{"formula": "MeSH adsorbed on amorphous SiO2 with 4.1 OH per nm²", "case": "non-dissociative adsorption, θ = 0.69 nm⁻²", "xc": "ωB97M-V//r2SCAN+rVV10", "remark": "the same calculation in r2SCAN+rVV10 missed its lab check; one small patch, and a learned potential made the glass; the surface is metastable, as it has a lower form", "adsorption energy (negative if bound) [eV]": -0.63}
{"formula": "Me2NNH2 adsorbed on hydroxylated α-Al2O3(0001), with 15.3 bridging OH per nm²", "case": "non-dissociative adsorption, θ = 0.73 nm⁻²", "xc": "RPBE-D3//r2SCAN+rVV10", "remark": "not checked against measurements", "adsorption energy (negative if bound) [eV]": -0.84}
{"formula": "MeNH2 adsorbed on Si(111), with one H on each top Si atom", "case": "non-dissociative adsorption, θ = 0.87 nm⁻²", "xc": "rev-vdW-DF2//r2SCAN+rVV10", "remark": "not checked against measurements", "adsorption energy (negative if bound) [eV]": -0.21}
{"formula": "CH3 on clean Mo(110)", "case": "non-dissociative adsorption, θ = 0.89 nm⁻²", "xc": "r2SCAN+rVV10", "remark": "this method missed its lab check", "adsorption energy (negative if bound) [eV]": -2.65}
{"formula": "Ru(EtCp)2 adsorbed on Ru(0001) precovered with 3.8 NH per nm²", "case": "cell cross-section 1.59 nm^2", "xc": "optB88-vdW//rev-vdW-DF2", "remark": "the same calculation in rev-vdW-DF2 missed its lab check on clean surfaces", "adsorption energy (negative if bound) [eV]": -1.05, "change in adsorption energy from the clean surface (positive if weaker) [eV]": 0.41}
{"formula": "BCl3/chlorinated m-HfO2(-111) with 2.3 terminal + 6.9 bridging Cl nm⁻²", "case": "non-dissociative adsorption, θ = 0.76 nm⁻²", "xc": "r2SCAN+rVV10", "remark": "not checked against measurements", "adsorption energy (negative if bound) [eV]": -0.35}
{"formula": "NF3 adsorbed on bare Cu(111)", "case": "coverage 1.14 per nm², intact", "xc": "vdW-DF2", "remark": "the same calculation in r2SCAN+rVV10 missed its lab check; at best metastable, as a reacted form is lower in r2SCAN+rVV10", "adsorption energy (negative if bound) [eV]": -0.15}
{"formula": "W(NtBu)2(NMe2)2 adsorbed on hydroxylated anatase TiO2(001), with 4.7 terminal OH per nm²", "case": "non-dissociative adsorption, θ = 0.39 nm⁻²", "xc": "ωB97M-V//r2SCAN+rVV10", "remark": "not checked against measurements; the real surface's reconstruction is left out", "adsorption energy (negative if bound) [eV]": -2.05}